Computed values

With DFT-LDA, we obtain for NaCl-type strontium monotelluride (uniaxially strained by -2.4% along [001]) an atomic volume of 34.1 Å³ per atom.